Calculated properties

non-crystalline InGaZnO4 formed by cooling at 270 kelvin per picosecond, O atom (bonded to 1 In and 3 Zn; 2.85 Å from the defect) at interstitial H (charge -1; as a hydroxyl; nearest metals Zn at 2.4 Å, Zn at 2.5 Å, Ga at 2.5 Å, Zn at 2.9 Å and Zn at 3.1 Å)
functional: HSE06 on r2SCAN geometries
remark: such values missed their lab check; a learned potential made the glass; metals trap two of the electrons, and in HSE06 such forms are almost never as stable as charge +1
¹⁷O NMR quadrupolar coupling parameter C_Q: -1.01 MHz